{"formula": "C15 CaAl2", "sg": "Fd-3m", "case": "neutral Al-on-Ca antisite, 24-atom cell, Al-rich", "xc": "revTPSS", "remark": "doubtful: it includes the strain energy of another functional's geometry", "formation energy [eV]": 0.7}
{"formula": "Cu2NI", "sg": "No. 119", "case": "neutral nitrogen-site vacancy (VN), 36 atoms per supercell, pure elements as reference", "xc": "SevenNet-0 (machine-learned potential)", "formation energy [eV]": -0.1}
{"formula": "TiBr3", "sg": "No. 148", "case": "neutral oxygen at an interstitial site (O_i), 32-atom host supercell, Ti-rich regime", "xc": "vdW-DF-C09", "remark": "doubtful: it includes the strain energy of another functional's geometry", "formation energy [eV]": -2.3}
{"formula": "InGa2P3", "sg": "No. 186", "case": "neutral indium-site vacancy (VIn), 36 atoms per supercell, pure elements as reference", "xc": "DFT (LDA)", "remark": "doubtful: it includes the strain energy of another functional's geometry", "formation energy [eV]": 3.7}
{"formula": "C15 TaV2", "case": "neutral tantalum-site vacancy (v_Ta), 24-atom host supercell, Ta-rich regime", "xc": "DFT-PBEsol", "formation energy [eV]": 5.7}
{"formula": "ordered RuGe0.25Si0.75", "sg": "No. 146", "case": "neutral silicon-site vacancy (VSi), 32 atoms per supercell, pure elements as reference", "xc": "PET-OMAD-S (machine-learned potential)", "formation energy [eV]": 3.2}
{"formula": "LaYCuO4", "sg": "No. 107", "case": "neutral lanthanum-site vacancy (VLa), 35 atoms per supercell, pure elements as reference", "xc": "PET-OMat-S (machine-learned potential)", "formation energy [eV]": 12.1}
{"formula": "TaNbVN3", "sg": "No. 143", "case": "neutral vanadium-site vacancy (v_V), 36 atoms per supercell, pure elements as reference", "xc": "SevenNet-0 (machine-learned potential)", "formation energy [eV]": 2.8}
{"formula": "diamond cubic Si", "sg": "Fd-3m", "case": "neutral O interstitial, 32-atom cell, from the pure elements", "xc": "WC", "remark": "doubtful: it includes the strain energy of another functional's geometry", "formation energy [eV]": -2.4}
{"formula": "Ge3C", "sg": "No. 186", "case": "neutral copper at an interstitial site (Cu_i), 32-atom host supercell, Ge-rich regime", "xc": "DFT-r2SCAN", "remark": "doubtful: it includes the strain energy of another functional's geometry", "formation energy [eV]": 2.4}
{"formula": "ordered In0.5Ga0.5As", "sg": "No. 156", "case": "neutral arsenic-site vacancy (VAs) (site 6 of 6), 36 atoms per supercell, pure elements as reference", "xc": "MACE-MPA-0 (machine-learned potential)", "formation energy [eV]": 2.6}
{"formula": "ScGaO3", "sg": "R3c", "case": "neutral Li interstitial, 40-atom cell, from the pure elements", "xc": "PET-OMat-S (machine-learned potential)", "formation energy [eV]": -0.5}
{"formula": "BaZnAsF", "sg": "P4/nmm", "case": "neutral As vacancy, 32-atom cell, from the pure elements", "xc": "r²SCAN+D4", "remark": "doubtful: it includes the strain energy of another functional's geometry", "formation energy [eV]": 3.1}
{"formula": "Ti3MoSi2C6", "sg": "No. 5", "case": "neutral silicon-site vacancy (VSi), 36 atoms per supercell, pure elements as reference", "xc": "DFT-PBEsol", "formation energy [eV]": 3.9}
{"formula": "Hf2ZrS4Te2", "case": "neutral Te-on-Hf antisite in a sheet, 36-atom cell, from the pure elements", "xc": "PBE+rVV10L", "remark": "doubtful: it includes the strain energy of another functional's geometry", "formation energy [eV]": 4.3}
{"formula": "NbS2Cl2", "sg": "No. 12", "case": "neutral niobium-site vacancy (VNb), 30 atoms per supercell, pure elements as reference", "xc": "DFT-PBE", "remark": "doubtful: it includes the strain energy of another functional's geometry", "formation energy [eV]": 5.6}
{"formula": "Zn6S4SeTe", "sg": "No. 156", "case": "neutral zinc-site vacancy (VZn) (site 3 of 6), 36 atoms per supercell, pure elements as reference", "xc": "DFT-PBEsol", "formation energy [eV]": 2.8}
{"formula": "Ga3Al3PSb5", "sg": "No. 156", "case": "neutral aluminum-site vacancy (VAl) (site 1 of 3), 36 atoms per supercell, pure elements as reference", "xc": "PET-OMat-S (machine-learned potential)", "formation energy [eV]": 2.1}
{"formula": "ordered CdS0.8Se0.2", "sg": "No. 160", "case": "neutral sulfur interstitial (S_i), 30 atoms per supercell, pure elements as reference", "xc": "r²SCAN+D4", "formation energy [eV]": 1.4}
{"formula": "ordered Ge0.5Si0.5O2", "sg": "No. 4", "case": "neutral fluorine at an interstitial site (F_i), 24 atoms per supercell, pure elements as reference", "xc": "DFT-PBE", "remark": "doubtful: it includes the strain energy of another functional's geometry", "formation energy [eV]": 0.5}
{"formula": "CuInSe2", "sg": "No. 115", "case": "neutral copper interstitial (Cu_i), 32 atoms per supercell, pure elements as reference", "xc": "WC", "remark": "doubtful: it includes the strain energy of another functional's geometry", "formation energy [eV]": 1.8}
{"formula": "PtSSe", "case": "neutral S-on-Pt antisite in a sheet, 36-atom cell, from the pure elements", "xc": "SevenNet-0 (machine-learned potential)", "formation energy [eV]": 2.3}
{"formula": "anti-ReO3 Cu3N", "case": "neutral nitrogen-site vacancy (VN), 32-atom host supercell, Cu-rich regime", "xc": "SevenNet-l3i5 (machine-learned potential)", "formation energy [eV]": 1.4}
{"formula": "half-Heusler ScNiSb", "sg": "F-43m", "case": "neutral Ni-on-Sb antisite, 24-atom cell, from the pure elements", "xc": "DFT-PBEsol", "formation energy [eV]": 3.8}